Formula  Space group  System  Theory  Remark  Result
MgCo  Fd-3m  Cu substituting for Co (site 1 of 2), 1 in 12  r2SCAN  -  density of states within about 0.4 eV of the Fermi level 0.624 states/eV per atom; spin polarisation near the Fermi level -43.60 %; net spin moment of the cell 17.66 μB; largest spin moment on one atom 1.948 μB
Cu8AgNiPt2  P2/m  neutral Cu antisite on the Pt site, 24 atoms per supercell  r2SCAN  -  density of states within about 0.4 eV of the Fermi level 0.462 states/eV per atom
PtCo2Fe6  Immm  -  r2SCAN  -  density of states within about 0.4 eV of the Fermi level 0.525 states/eV per atom; spin polarisation near the Fermi level -47.42 %; largest spin moment on one atom 3.018 μB
BiSn5Mg6  C2/m  Ge-for-Sn substitution (site 3 of 3), site fraction 1/10  r²SCAN+SOC  -  density of states within about 0.4 eV of the Fermi level 0.384 states/eV per atom
HgMgSrBaN  Pmmm  -  LDA  -  density of states within about 0.4 eV of the Fermi level 0.605 states/eV per atom
ZnAgSc2  P4/mmm  Hf-for-Sc substitution, site fraction 1/16  r2SCAN  -  density of states within about 0.4 eV of the Fermi level 0.781 states/eV per atom
Rh2CaO6  P-31m  neutral interstitial Rh, 27 atoms per supercell  OFR2  -  density of states within about 0.4 eV of the Fermi level 0.532 states/eV per atom; spin polarisation near the Fermi level -13.51 %; net spin moment of the cell 8.76 μB; largest spin moment on one atom 0.847 μB
IrSb  P63/mmc  Pt-for-Ir substitution, site fraction 1/24  PBEsol  -  density of states within about 0.4 eV of the Fermi level 0.482 states/eV per atom
GaPd6Zr  P4/mmm  -  BEEF-vdW  -  density of states within about 0.4 eV of the Fermi level 0.405 states/eV per atom
TiZr5Hf2C4N4  C2/m  -  HSE06  -  density of states within about 0.4 eV of the Fermi level 0.250 states/eV per atom
GaZnCo2Ir2Ti2  P-4m2  Mo-for-Ti substitution (site 2 of 2), site fraction 1/8  PBEsol  -  density of states within about 0.4 eV of the Fermi level 0.512 states/eV per atom; spin polarisation near the Fermi level 44.53 %; net spin moment of the cell 6.096 μB; largest spin moment on one atom 0.904 μB
Ni2HfSi2  I4/mmm  Pb-for-Hf substitution, site fraction 1/5  LDA  -  density of states within about 0.4 eV of the Fermi level 0.523 states/eV per atom
Y4Ga3Al  Pmm2  neutral Y vacancy (next to 2 Al and 5 Ga), 32-atom cell  r²SCAN+SOC  doubtful: the average over energy may be far from the value at the Fermi level itself, and can even change the other way  density of states within about 0.4 eV of the Fermi level 0.720 states/eV per atom
Cu2NbZrSi4  P4mm  Sc-for-Zr substitution, site fraction 1/4  PBEsol  -  density of states within about 0.4 eV of the Fermi level 0.258 states/eV per atom
Zn2AuBaGe  I4mm  Cd-for-Au substitution, site fraction 1/5  BEEF-vdW  -  density of states within about 0.4 eV of the Fermi level 0.394 states/eV per atom
In4SnMgSe8  R3m  neutral vacancy on the Se sublattice (next to 3 In and 1 Sn), 28 atoms per supercell  r2SCAN  doubtful: the average over energy may be far from the value at the Fermi level itself, and can even change the other way  density of states within about 0.4 eV of the Fermi level 0.089 states/eV per atom
Mg3RhPt2In3  P31m  neutral In-on-Pt antisite, 54-atom cell  PBEsol  -  density of states within about 0.4 eV of the Fermi level 0.402 states/eV per atom
Ga2TaTi3N2  P3m1  Cd-for-Ga substitution (next to 6 Ga and 6 Ti), site fraction 1/8  r2SCAN  -  density of states within about 0.4 eV of the Fermi level 0.441 states/eV per atom
Ni3AgY2Ge4  C222  -  r2SCAN  -  density of states within about 0.4 eV of the Fermi level 0.450 states/eV per atom
AlAgCoTi  P4mm  neutral Al antisite on the Ag site, 32 atoms per supercell  AM05  -  density of states within about 0.4 eV of the Fermi level 0.882 states/eV per atom; net spin moment of the cell 0.001 μB; largest spin moment on one atom 0.000 μB
Na  Im-3m  neutral C interstitial, 32 atoms per supercell  PBEsol  doubtful  density of states within about 0.4 eV of the Fermi level 0.521 states/eV per atom
Al4Fe8U  C2/m  Sn-for-Al substitution, site fraction 1/8  PBEsol  doubtful  density of states within about 0.4 eV of the Fermi level 1.119 states/eV per atom; spin polarisation near the Fermi level -24.15 %; net spin moment of the cell 22.73 μB; largest spin moment on one atom 1.788 μB
TaMo2N3  P-31m  neutral N vacancy, 36-atom cell  HSE06  doubtful: the average over energy may be far from the value at the Fermi level itself, and can even change the other way  density of states within about 0.4 eV of the Fermi level 0.322 states/eV per atom
TiMoCu  P4/nmm  Zr substituting for Ti, 1 in 8  r2SCAN  -  density of states within about 0.4 eV of the Fermi level 0.528 states/eV per atom
AlTa2ZrC2  P63/mmc  -  r²SCAN+D3(BJ)-ATM  doubtful: the average over energy may be far from the value at the Fermi level itself, and can even change the other way  density of states within about 0.4 eV of the Fermi level 0.265 states/eV per atom
Mo2W2Ta3P7  P3m1  Ti-for-W substitution (site 1 of 2), site fraction 1/6  r²SCAN+rVV10  -  density of states within about 0.4 eV of the Fermi level 0.349 states/eV per atom
CuRu4Nb3  I4/mmm  -  HSE06  -  density of states within about 0.4 eV of the Fermi level 0.248 states/eV per atom
FeCo  P-6m2  Ni-for-Fe substitution, site fraction 1/18  r2SCAN  -  density of states within about 0.4 eV of the Fermi level 0.966 states/eV per atom; spin polarisation near the Fermi level -72.93 %; net spin moment of the cell 78.55 μB; largest spin moment on one atom 2.823 μB
PtAu4Ag  Cmmm  neutral Pt vacancy, 36-atom cell  HSE06  -  density of states within about 0.4 eV of the Fermi level 0.242 states/eV per atom
Bi3Pd4  I4/mmm  neutral vacancy on the Pd sublattice (14-fold site), 35 atoms per supercell  HSE06  -  density of states within about 0.4 eV of the Fermi level 0.307 states/eV per atom
Hf2Ge  I4/mcm  Re substituting for Hf, 1 in 16  r2SCAN  -  density of states within about 0.4 eV of the Fermi level 0.407 states/eV per atom
zeta-Zn13Fe  -  -  r²SCAN+rVV10  -  density of states within about 0.4 eV of the Fermi level 0.270 states/eV per atom